Calculated properties

Calculations on KNb3O8 (Cmcm) with DFT-r2SCAN yield a cohesive energy of 6.41 eV per atom.

With RPA, we obtain for TaPt3 (P2_1/m) (on the r2SCAN structure) a cohesive energy of 6.96 eV per atom.

Calculations on alpha-Ta2C (P-3m1) with DFT-r2SCAN yield a cohesive energy of 8.49 eV per atom. In experiments on Ta2C (hexagonal), the cohesive energy is 8.58 eV per atom (atomization energy from thermochemical data at 298 K).

With DFT-r2SCAN, we obtain for BiCuOSe (P4/nmm) a cohesive energy of 3.60 eV per atom.

Calculations on europium iron garnet (Eu3Fe5O12) with r2SCAN+rVV10 yield a cohesive energy of 5.66 eV per atom.

With r2SCAN+rVV10, we obtain for orthorhombic CuGeO3 (Pmma) a cohesive energy of 4.75 eV per atom.

Calculations on chalcopyrite CuInS2 with DFT-r2SCAN yield a cohesive energy of 3.68 eV per atom.

With r2SCAN+rVV10, we obtain for cubic TlMnCl3 a cohesive energy of 3.47 eV per atom.

Calculations on Zn2GeO4 (R-3) with DFT-r2SCAN yield a cohesive energy of 4.31 eV per atom.

With DFT-r2SCAN, we obtain for CuSO4·5H2O (P-1) a cohesive energy of 3.75 eV per atom.

With DFT-r2SCAN, we obtain for IrGe (Pnma) a cohesive energy of 5.82 eV per atom.

Calculations on α-quartz GeO2 (P3121) (on the r2SCAN structure) with diffusion Monte Carlo yield a cohesive energy of 5.07 eV per atom. When GeO2 (P3121) is measured, the cohesive energy is 4.9094 eV per atom (hexagonal, 0 K).

With DFT-r2SCAN, we obtain for α-MnS (Fm-3m) a cohesive energy of 4.16 eV per atom. Measurements on it find a cohesive energy of 773.7 kJ/mol, or 4.009 eV per atom (298 K).

With DFT-r2SCAN, we obtain for Ag7PbP3S12 (P2_1/c) a cohesive energy of 3.28 eV per atom.

With diffusion Monte Carlo, we obtain for pseudobrookite-type MgTi2O5 (on the r2SCAN structure) a cohesive energy of 6.22 eV per atom.

With r2SCAN+rVV10, we obtain for spinel ZnFe2O4 (Fd-3m) a cohesive energy of 4.96 eV per atom.

With r2SCAN+rVV10, we obtain for Ca2Mg5Si8O22(OH)2 (C2/m) a cohesive energy of 6.09 eV per atom.

Calculations on Na2MnGe2Se6 (I4/mcm) with DFT-r2SCAN yield a cohesive energy of 3.33 eV per atom.

Calculations on B20 MnSi (on the r2SCAN structure) with RPA yield a cohesive energy of 3.85 eV per atom.

Calculations on CuFeS2 (I-42d) with r2SCAN+rVV10 yield a cohesive energy of 4.33 eV per atom.

With DFT-r2SCAN, we obtain for beta-K2SO4-type Ba2SiO4 a cohesive energy of 6.14 eV per atom.

With DFT-r2SCAN, we obtain for rock-salt SrO (Fm-3m) a cohesive energy of 5.28 eV per atom. Experiment gives it a cohesive energy of 240.9 kcal/mol, or 5.223 eV per atom (experimental atomization energy per formula unit).

With DFT-r2SCAN, we obtain for Magnéli phase Ti4O7 a cohesive energy of 6.76 eV per atom. In experiments on it, the cohesive energy is 6.5843 eV per atom (triclinic, 0 K).

Calculations on CoP2 (P2_1/c) with DFT-r2SCAN yield a cohesive energy of 4.35 eV per atom.

With r2SCAN+rVV10, we obtain for spinel CdCr2S4 a cohesive energy of 4.04 eV per atom.

With r2SCAN+rVV10, we obtain for Sr2AlNbO6 (Fm-3m) a cohesive energy of 6.52 eV per atom.

With DFT-r2SCAN, we obtain for monoclinic GaTe (C2/m) a cohesive energy of 2.99 eV per atom.

Calculations on BaSn2S5 (Pccn) with r2SCAN+rVV10 yield a cohesive energy of 4.11 eV per atom.

With AFQMC, we obtain for cubic perovskite BaTiO3 (on the r2SCAN structure) a cohesive energy of 6.33 eV per atom.

With DFT-r2SCAN, we obtain for enargite-type Cu3PS4 a cohesive energy of 3.73 eV per atom.

With diffusion Monte Carlo, we obtain for alpha-SnSe (Pnma) (on the r2SCAN+rVV10 structure) a cohesive energy of 3.44 eV per atom. Measurements on it find a cohesive energy of 619 kJ/mol (heats of formation).

Calculations on rutile ZnF2 (P4_2/mnm) with DFT-r2SCAN yield a cohesive energy of 3.64 eV per atom. When it is measured, the cohesive energy is 3.539 eV per atom.